According to DD-RSH-CAM, triclinic C4H4Cl2 (space group P-1) has a computed E_g (direct) of 5.672 eV.
According to r²SCANh, monoclinic C6H6Te6 (space group P2_1/c) has a computed E_g (direct) of 2.620 eV.
At the WC level, monoclinic Ag3P11 (space group Cm) shows a computed E_g (direct) of 1.122 eV.
At the evGW0@r²SCAN level, monoclinic Zn2Cd2Se3Te (space group C2) ((001) in-plane biaxial strain of +1%, no out-of-plane cell relaxation) shows a computed E_g (direct) of 1.719 eV.